Computed values

HSE06+D3 gives CdInIO6 [P321] a calculated E_gap of 2.98 eV.
GGA-PBE predicts that AcThN2 [R-3m] has a density of 10.63 g/cc, a decomposition energy ΔEd (compound minus competing phases) of -42 meV atom⁻¹, a cohesive energy per atom of 6.48 eV/atom and a DOS(EF) of 0.34 per eV per atom.
Our DFT code (PBEsol) predicts that Si: the Si(001) surface with 1 B, 1 Ge and 1 Si added, structure f57365 has a net change in energy since the start of 1.19 eV.
r2SCAN+rVV10 gives the (210) LiMgPtSn surface [F-43m] an E_surf of 1.20 J/m².
r2SCAN+rVV10, against HSE06's band edges gives H_i in sulvanite Cu3NbSe4 an EC − ED of 1.17 eV, an acceptor energy level EA measured from the top of the valence band of 1.36 eV and a deepest defect energy level (above the VBM or below the CBM, whichever is closer) of 0.99 eV.
r2SCAN+rVV10 gives the (111) YH surface [P42/mmc] an electron work function of 2.89 eV.
r2SCAN+rVV10 gives YHfRh2 [Cmcm] a formation energy from the elements of -0.91 eV/atom.
r2SCAN+rVV10 gives KIn3S4 [I422] a density of 4.29 g/cc, a decomposition energy ΔEd (compound minus competing phases) of 76 meV atom⁻¹ and a cohesive energy per atom of 3.50 eV/atom.
r2SCAN+U predicts that Sr2NiCoO6 [P-3m1] has a formation energy from the elements of -1.88 eV/atom.
r²SCAN predicts that CuGaCl4 [P222] has an EST (hole) of 0.50 eV and a separation between the STH level and the top of the valence band of 0.98 eV.
r²SCAN gives He_i in YZrTi2Si2 [P4/nmm] a He binding energy (one added atom) of -1.26 eV and a ΔV on adding one He atom of 4.6 Å^3.
PET-MAD (on structures that it relaxed, not DFT) predicts that the (001) ThMn2Si2 surface [I4/mmm] has an energy barrier for dissociating gaseous NH3 on the surface from a machine learning force field (MLFF), with structures optimised by the same model of 0.05 eV and a ΔE‡(NH3* dissociation, MLIP//MLIP) of 0.84 eV.
r2SCAN (on a learned potential's structures, which DFT didn't relax again where its forces were small, with any size correction from that potential's own relaxations) gives cubic perovskite CsCaH3 (ion: H, by: vacancy, directions: 1) a hydrogen vacancy migration energy of 0.44 eV.
VASP (PBEsol, Makov-Payne) predicts that isolated zirconium in 3.2-nm-thick HfO2 atop 1.6-nm-thick SiO2 has a binding energy of 0.000 eV, a threshold drift as log₁₀(ΔVTH/1 mV) of -0.389, a base-10 logarithm of the gate leakage current density in A·cm⁻² of -4.89 and a log10(RTN/µV) of 2.29.
GGA-PBEsol predicts that Ca2(PF6)2ClF [P-1] has an E(Ce³⁺, relaxed 5d) of 4.31 eV.
r2SCAN broken-symmetry total energies gives the NV defect in diamond (charge state −1, back Si, 0.53% C-13, 10% Si-29) with strain components (0, 0, +1) in percent a singlet–triplet gap (ES − ET) of 0.25 eV.
r2SCAN+rVV10 gives the (001) Ba2Pb2Ti3O10 surface [C2] an ionization potential (IP) of 5.31 eV.
RPBE predicts that −1% strained Pt/Os/Pd(111) at 150 °C has a d-band center relative to the Fermi level of -2.70 eV, a lowest second-layer exchange energy of 0.45 eV and an energy of CO adsorption of -1.27 eV.
When LiBO2 (P21/c) is measured, the density is 2.18 g/cm³. r²SCAN predicts that tetragonal LiBO2 has a density of 2.90 g/cc, a decomposition energy ΔEd (compound minus competing phases) of -25 meV atom⁻¹ and a cohesive energy per atom of 5.92 eV/atom.
rev-vdW-DF2 gives TiMoS [P4/nmm] an interlayer sliding barrier of 11.30 meV/Å² and a sliding energy barrier (higher value if there are two interlayer gaps) of 11.30 meV/Å².
DD-r2SCANH with spin-orbit coupling gives LiCu2VSe4 [P-42m] a difference between the lowest direct and fundamental band gaps (E_dir − Eg) in DD-r2SCANH of 0.20 eV.
r²SCAN predicts that CaThGe3 [Cmcm] has a density of 6.95 g/cc, a decomposition energy ΔEd (compound minus competing phases) of 91 meV atom⁻¹, a cohesive energy per atom of 4.54 eV/atom and a DOS(EF) of 0.34 per eV per atom.
In the lab, BaTiO3 (perovskite) shows a band gap of 3.4 eV (thermal gap (electron-hole ionisation enthalpy), extrapolated to 0 K). HSE predicts that rhombohedral BaTiO3 [R3m] has a calculated E_gap of 3.83 eV.
r²SCAN predicts that the (11-1) NdPaN2Se surface [P2/m] has an E_surf of 0.77 J/m².